Computed values

PBE0-D3(BJ)//ωB97X-D3(BJ) predicts that the gas-phase dissociative ionization e⁻ + NHEt → MeCH=NH + H⁺ + 2 e⁻ (parent molecule: ethylaminyl radical) (remark: not checked against measurements) has an Eth (thermochemical, 0 K) of 14.85 eV.
B2GP-PLYP-D3(BJ)//ωB97X-D3(BJ) gives the gas-phase dissociative ionization e⁻ + PH2(OiPr) → PH2 + OiPr⁺ (rearranged) + 2 e⁻ (remark: not checked against measurements) an Eth (thermochemical, 0 K) of 8.98 eV.
B2GP-PLYP-D3(BJ)//ωB97X-D3(BJ) predicts that the gas-phase reaction e + SiF₃(NH₂) → NH₂⁺ + SiF₃ + 2e (remark: not checked against measurements) has an Eth (thermochemical, 0 K) of 16.11 eV.
B2GP-PLYP-D3(BJ)//ωB97X-D3(BJ) predicts that the gas-phase dissociative ionization e⁻ + WCl5(OEt) → WCl4(OEt)⁺ + Cl + 2 e⁻ (remark: not checked against measurements) has an Eth (thermochemical, 0 K) of 10.20 eV.